DFT results

- ordered Ba0.5Sr0.5In0.25Ga0.75Al (space group I4mm, #107), +3% [110]/[001] shear strain: DFT (PBEsol) (remark: without LO-TO splitting) highest Γ-point phonon frequency 262 cm⁻¹
- Ga2AlPAs2 (space group I-4m2, #119): SCAN+rVV10 calculated energy band gap 1.7 eV
- ordered Cd0.25Mg0.75Se0.5S0.25Te0.25 (space group Cm, #8): DFT-LDA (remark: doubtful: it includes the strain energy of another functional's geometry) formation energy per atom -1.0 eV per atom
- Sr3CaAu (space group Pm-3m): DFT (PBEsol) resistivity ρ at 300 K 18 uOhm cm